a Ga dangling bond (two Sb and one O neighbours) near the interface of Al2O3 on Ga-terminated GaSb(001) (0.2 Å into the GaSb from interface 1, the upper cation-terminated (001) face of GaSb against Al2O3, total charge 0, reaction: Ga• + HF → Ga-F + H) was studied in r²SCAN+rVV10 (remark: one path at one site in one model; the released atom ends up bonded, not free; an end point may not be fully relaxed; the path dips below its end; the products have a lower arrangement; not checked against measurements), where its energy of the final state relative to the neutral dangling bond alone and HF in the gas equals -0.55 eV.
a Si₂Ge-back-bonded Ge dangling bond near the interface of SiO2 with strain-free Si0.75Ge0.25(001) (0.9 Å into the Si0.75Ge0.25 from interface 1, total charge 0, reaction: Ge• + HF → Ge-F + H) was studied in r²SCAN (remark: one path at one site in one model; the released atom ends up bonded, not free; the products have a lower arrangement; not checked against measurements), where its energy of the final state relative to the neutral dangling bond alone and HF in the gas equals 0.18 eV.